When AuGaSn3 (#15) is calculated with r2SCAN, the average QTAIM atomic volume of Au is 25.1 Å^3, the average QTAIM atomic volume of Ga is 19.9 Å^3 and the average QTAIM atomic volume of Sn is 25.1 Å^3.
When CsPbAcSe3 (P21/m) is calculated with r2SCAN+rVV10, the average QTAIM atomic volume of Cs is 40.3 Å^3, the average QTAIM atomic volume of Pb is 29.3 Å^3, the average QTAIM atomic volume of Ac is 26.2 Å^3 and the average QTAIM atomic volume of Se is 42.9 Å^3.
We ran r2SCAN+rVV10 on C8H10CdClN5O2S2 (#4) and found that its average QTAIM atomic volume of Cl is 31.4 Å^3.
When Dy12Re5C15 (P-62m) is calculated with r2SCAN, the average QTAIM atomic volume of Dy is 15.7 Å^3, the average QTAIM atomic volume of Re is 20.8 Å^3 and the average QTAIM atomic volume of C is 14.1 Å^3.
When Cr6FeRh5 (#71) is calculated with r2SCAN, the average QTAIM atomic volume of Cr is 10.8 Å^3, the average QTAIM atomic volume of Fe is 12.2 Å^3 and the average QTAIM atomic volume of Rh is 17.1 Å^3.
When C14H16F2O2 (#2) is calculated with r2SCAN+rVV10, the average QTAIM atomic volume of C is 9.2 Å^3, the average QTAIM atomic volume of H is 6.2 Å^3, the average QTAIM atomic volume of O is 14.1 Å^3 and the average QTAIM atomic volume of F is 15.6 Å^3.
When Mg8RuPt2 (#71) is calculated with r2SCAN, the average QTAIM atomic volume of Mg is 6.7 Å^3, the average QTAIM atomic volume of Ru is 51.9 Å^3 and the average QTAIM atomic volume of Pt is 45.3 Å^3.
We ran r2SCAN on Na3Ca(CO3)(PO4) (P21/m) and found that its average QTAIM atomic volume of Na is 8.7 Å^3, its average QTAIM atomic volume of Ca is 11.8 Å^3, its average QTAIM atomic volume of C is 3.7 Å^3, its average QTAIM atomic volume of P is 2.8 Å^3 and its average QTAIM atomic volume of O is 16.9 Å^3.
When Cu(SO4)2 (#12) is calculated with r2SCAN+rVV10, the average QTAIM atomic volume of Cu is 7.8 Å^3, the average QTAIM atomic volume of S is 3.7 Å^3 and the average QTAIM atomic volume of O is 15.3 Å^3.
We ran r2SCAN on K2LaAcO4 (#10) and found that its average QTAIM atomic volume of K is 20.4 Å^3, its average QTAIM atomic volume of La is 19.7 Å^3, its average QTAIM atomic volume of Ac is 22.6 Å^3 and its average QTAIM atomic volume of O is 18.0 Å^3.
We ran r2SCAN+rVV10 on CH8N10 (#2) and found that its average QTAIM atomic volume of C is 4.3 Å^3, its average QTAIM atomic volume of H is 3.1 Å^3 and its average QTAIM atomic volume of N is 13.8 Å^3.
When Sr6As3P (#14) is calculated with r2SCAN+rVV10, the average QTAIM atomic volume of Sr is 23.0 Å^3, the average QTAIM atomic volume of As is 52.9 Å^3 and the average QTAIM atomic volume of P is 45.3 Å^3.
We ran r2SCAN+U on Ca2La2CuTi3O12 (#123) and found that its average QTAIM atomic volume of Ca is 13.3 Å^3, its average QTAIM atomic volume of La is 17.2 Å^3, its average QTAIM atomic volume of Cu is 8.6 Å^3, its average QTAIM atomic volume of Ti is 6.7 Å^3 and its average QTAIM atomic volume of O is 13.1 Å^3.
We ran r2SCAN on Hf2TaPt9 (P4/mmm) and found that its average QTAIM atomic volume of Hf is 11.4 Å^3, its average QTAIM atomic volume of Ta is 12.0 Å^3 and its average QTAIM atomic volume of Pt is 17.4 Å^3.
When Mg2PdSi2 (P4/mbm) is calculated with r2SCAN, the average QTAIM atomic volume of Mg is 6.1 Å^3, the average QTAIM atomic volume of Pd is 24.4 Å^3 and the average QTAIM atomic volume of Si is 23.5 Å^3.
When Bi4O4ICl3 (P4mm) is calculated with r2SCAN+rVV10, the average QTAIM atomic volume of Bi is 18.4 Å^3, the average QTAIM atomic volume of O is 11.9 Å^3, the average QTAIM atomic volume of I is 39.3 Å^3 and the average QTAIM atomic volume of Cl is 26.6 Å^3.
We ran r2SCAN on Co21In2B6 (#225) and found that its average QTAIM atomic volume of Co is 10.4 Å^3, its average QTAIM atomic volume of In is 14.2 Å^3 and its average QTAIM atomic volume of B is 7.6 Å^3.
When C4H8AgFN8 (#2) is calculated with r2SCAN+rVV10, the average QTAIM atomic volume of Ag is 20.7 Å^3, the average QTAIM atomic volume of C is 5.5 Å^3, the average QTAIM atomic volume of N is 16.6 Å^3, the average QTAIM atomic volume of H is 2.5 Å^3 and the average QTAIM atomic volume of F is 15.7 Å^3.
When ZrTe5 (#8) is calculated with r2SCAN+rVV10, the average QTAIM atomic volume of Zr is 14.7 Å^3 and the average QTAIM atomic volume of Te is 36.4 Å^3.
We ran r2SCAN on La2MnGe3 (#25) and found that its average QTAIM atomic volume of La is 23.7 Å^3, its average QTAIM atomic volume of Mn is 19.1 Å^3 and its average QTAIM atomic volume of Ge is 25.3 Å^3.
When Li2CuH3 (#15) is calculated with r2SCAN, the average QTAIM atomic volume of Li is 3.6 Å^3, the average QTAIM atomic volume of Cu is 16.4 Å^3 and the average QTAIM atomic volume of H is 9.6 Å^3.
When C6H4Cl2MnN2 (#14) is calculated with r2SCAN+rVV10, the average QTAIM atomic volume of Mn is 10.9 Å^3, the average QTAIM atomic volume of C is 10.4 Å^3, the average QTAIM atomic volume of N is 18.3 Å^3, the average QTAIM atomic volume of H is 6.0 Å^3 and the average QTAIM atomic volume of Cl is 29.4 Å^3.
When Y2Te4O11 (#15) is calculated with r2SCAN, the average QTAIM atomic volume of Y is 12.0 Å^3, the average QTAIM atomic volume of Te is 17.5 Å^3 and the average QTAIM atomic volume of O is 13.9 Å^3.
We ran r2SCAN on Sc2TaIr5B2 (P4/mbm) and found that its average QTAIM atomic volume of Sc is 9.5 Å^3, its average QTAIM atomic volume of Ta is 12.2 Å^3, its average QTAIM atomic volume of Ir is 18.9 Å^3 and its average QTAIM atomic volume of B is 7.2 Å^3.